Simulation summary

- oxygen-vacancy–nitrogen complex near the interface of an amorphous Al$_2$O$_3$ film on amorphous InGa$_3$Zn$_2$O$_8$, depth in a-InGa$_3$Zn$_2$O$_8$ = 0.3 Å, relative to interface 1: hybrid DFT (HSE06) (remark: one site in one model; the glass itself may hold the carrier; includes a wider rearrangement of the stack; this method missed its lab check) transition level above valence band of amorphous InGa3Zn2O8 (+2/0) 2.30 eV
- V_O with 2 added H near the a-HfO$_2$/a-InGa$_3$Zn$_2$O$_8$ interface, depth in a-InGa$_3$Zn$_2$O$_8$ = 1.4 Å, relative to interface 1: TASK (remark: one site in one model; the glass itself may hold the carrier; the passivant doesn't stay bonded at the defect; includes a wider rearrangement of the stack; the same calculation in HSE06 missed its lab check) transition level above valence band of amorphous InGa3Zn2O8 (+4/+2) 2.29 eV